DFT results

formula & symmetry & system & functional & work of adhesion to Ru(0001) by r2SCAN+rVV10 [J/m²] & wetting ratio with Ru(0001) by r2SCAN+rVV10 \\
\hline
V$_{2}$CrC$_{3}$ & P-6m2 & partner: Ru(0001) & r2SCAN+rVV10 & 5.04 & 0.78 \\
Ti$_{9}$C$_{4}$ & P31m & partner: Ru(0001) & r2SCAN+rVV10 & 5.84 & 0.91 \\